First-principles data

Formula & Symmetry & System & Method & Remark & Result \\
\hline
amorphous In-Ga oxide (In:Ga = 3:1) & - & In atom (bonded to 6 O at 2.05 to 2.34 Å), defect-free, quenched sample 5 & r2SCAN & such values missed their lab check, which had only other elements; a learned potential made the glass & quadrupole coupling C_Q of ¹¹⁵In -140 MHz; field-gradient asymmetry η 0.70 \\
diamond cubic silicon & - & Se$_{Si}$-S$_{Si}$ complex, net spin moment: 1 μB for charge +1, 0 μB for charge 0 & DD-r2SCAN + one-dimensional multiphonon theory with HSE06 coupling & depends on the cell's size; from an extrapolated curve; other routes probably dominate; such values missed their lab check badly, and real capture can be far faster & direct multiphonon capture cross-section at 300 K (electron capture at charge +1) 2.1e-17 cm² \\
amorphous indium gallium oxide with an atomic In:Ga ratio of 2:1 & - & O atom (bonded to 3 In and 1 Ga; 3.49 Å from the defect) at interstitial H (charge -1; as a hydroxyl; nearest metals Ga at 2.4 Å, In at 2.5 Å, In at 2.7 Å, In at 2.7 Å and In at 2.8 Å) & r2SCAN & such values missed their lab check; a learned potential made the glass; metals trap two of the electrons, and in HSE06 such forms are almost never as stable as charge +1; the sign means little, as η is near 1 & quadrupole coupling C_Q of ¹⁷O 1.48 MHz; field-gradient asymmetry η 0.90 \\
amorphous phase of In-Ga-Zn-O with 1:2:1 cation stoichiometry & - & Ga atom (with a share of the trapped electrons; neighbours O at 1.90, 1.98 and 2.07 Å; nearest metal Zn at 2.58 Å; 1.57 Å from the defect) at an O vacancy holding one H (charge -1; as H on metal; the missing O was bonded to 1 In, 1 Ga and 1 Zn; nearest metals Ga at 1.6 Å, Zn at 1.7 Å, In at 2.5 Å, Zn at 3.2 Å and Ga at 3.2 Å) & HSE06 ΔSCF on r2SCAN geometries & not checked against measurements; a learned potential made the glass; metals trap two of the electrons, and in HSE06 such forms are almost never as stable as charge +1; without the cell's charged background, about 0.2 eV higher per unit of positive charge & core-level Ga 2p binding-energy shift (relative to its element's mean in the defect-free film) -0.58 eV \\
clean Co(0001) & - & adsorbed product of the step SiCl4 → SiCl3* + Cl*, adsorbed at an areal density of 1.19/nm² & r2SCAN on r2SCAN+rVV10 geometries & the product may have lower forms & work function with the adsorbate 5.19 eV \\
amorphous indium zinc oxide with an atomic In:Zn ratio of 1:2 & - & Zn atom (neighbours O at 1.90, 1.92 and 1.96 Å; nearest metal Zn at 2.91 Å; 2.24 Å from the defect) at an O vacancy (charge +2; the missing O was bonded to 2 In and 2 Zn; nearest metals In at 2.2 Å, Zn at 2.2 Å, In at 2.3 Å, Zn at 2.8 Å and Zn at 3.4 Å) & r2SCAN & not checked against measurements; a learned potential made the glass; without the cell's charged background, about 0.2 eV higher per unit of positive charge; with the core hole its sign may differ & initial-state Zn 1s binding-energy shift (relative to its element's mean in the defect-free film) 0.91 eV; initial-state Zn 1s binding-energy shift (relative to the same atom without the defect) 0.85 eV \\
an O vacancy near the interface of amorphous HfO2 on monolayer WSe2 & - & 3.2 Å into the amorphous HfO2 from interface 1, at a site bonded to 3 Hf & HSE06+D3(BJ) & one site in one model; a nearby site is lower; a lower state of another sort isn't counted; the defect moves or rebonds away from this site; a lower structure may be missing; this method missed its lab check & vertical level above valence band of monolayer WSe2 (charge +1 to +2) 1.16 eV; relaxation energy after the vertical transition (charge +1 to +2) 0.23 eV; mass-weighted displacement ΔQ between the charge states (+2/+1) 2.6 amu^½ Å \\
amorphous Ga-Zn oxide (Ga:Zn = 1:1) & - & H on metal at an O vacancy holding one H (charge -1; with two electrons trapped on metals) & HSE06 on r2SCAN geometries & such values missed their lab check, which had only other elements; a learned potential made the glass; some sites may ionize in a larger cell; some sites aren't minima in HSE06; some sites include a lasting rearrangement of the glass & size of the quadrupole coupling C_Q of ²H (mean over the 11 sites where it's bonded to 1 Ga and 1 Zn) 0.068 MHz; size of the quadrupole coupling C_Q of ²H (mean over the 8 sites where it's bonded to 2 Zn) 0.072 MHz \\
ordered Hf$_{0.5}$Zr$_{0.5}$O$_{2}$ & Pc, monoclinic & Cr$_{Hf}$, polar orthorhombic phase, Hf and Zr in alternate (001) planes, charge -1, spin 3/2, about C1 symmetry, nucleus: Zr with 7 O at 2.04 to 2.27 Å, 3.36 Å from the atom with the most spin & r2SCAN on HSE06 geometries & hardly checked against measurements for such a metal; the isotropic part is numerically unsure by about 3 MHz; the isotropic part lacks core polarization; in a test radical the isotropic part was over 25% off the all-electron value & isotropic ⁹¹Zr hyperfine coupling a -2.39 MHz \\
orthorhombic (Pca2_1) ZrO$_{2}$(001) ferroelectric capacitor with Mo(110) electrodes at zero bias & - & 8 cation planes thick, bcc Mo strained to fit the film, abrupt single-domain model, polarization counted from cubic fluorite, with 1/2 H added for each outermost cation at its top interface, polarized toward the top interface & TASK on r2SCAN+rVV10 geometries & not checked against measurements & out-of-plane electric field in the film (negative if it opposes the polarization) -0.7 MV/cm \\
the gas-phase dissociative electron attachment e⁻ + ZrCl4(CO) → ZrCl3(CO) + Cl⁻ & - & - & CCSD(T)//ωB97X-D3(BJ) & not checked against measurements & thermochemical threshold energy at 0 K 1.09 eV \\
hydroxylated wurtzite ZnO(0001) with a bridging OH density of 5.6 × 10¹⁴ cm⁻² & - & surface Zn atom (bonded to 4 O; 1.3 Å below the adsorbate-free surface's top heavy atom; one of 3 alike) beside reacted AlMe3 (split into C2H6Al (on O) and CH3 (on Zn)), adsorbed at an areal density of 0.92/nm² & r2SCAN+rVV10 & the slab has an unscreened polarization field; other products may be lower & shortest bond length Zn-O 1.97 Å; longest bond length Zn-O 1.99 Å \\
a free-standing (0001) film of 7 cation layers cut from wurtzite (P63mc) GaN & - & 2×2 cell, with 3 × (OH⁻ added on the positive face and H⁺ added on the negative face), doped with 1 Y for Ga per 35 Å² cell, dopants in the outermost cation layer at the polarization's positive face & PBEsol on r2SCAN+rVV10 geometries & not checked against measurements & solution energy (taking up rock-salt YN and giving off wurtzite GaN) -1.414 eV per Y \\
single aluminum adatom at a close-packed step of Nb(110) & - & - & PBEsol & the same calculation in r2SCAN+rVV10 missed its lab check on metal adatoms & adsorption energy at the step's foot, from the free atom (negative if bound) -4.676 eV \\
decomposition of SiH$_{2}$I$_{2}$* to SiHI$_{2}$* + H* over silicon-terminated Mo$_{3}$Si(110) with preadsorbed iodine (5.9 atoms/nm²) & - & surface cell area 1.35 nm² & harmonic transition-state theory on RPBE//rev-vdW-DF2 & the layer rearranges into a higher form than its reference, and a lower one may exist; the reactant is unbound in this method, so this means little & log10 of the forward rate constant in s⁻¹ (200 °C) -9.6; log10 of the forward rate constant in s⁻¹ (300 °C) -5.9; log10 of the forward rate constant in s⁻¹ (400 °C) -3.2 \\
cubic strontium titanate & Pm$\bar{3}$m, cubic & Re$_{Ti}$ & HSE06 & a less sure level & emission width at 300 K (hole capture at charge +2) 0.71 eV \\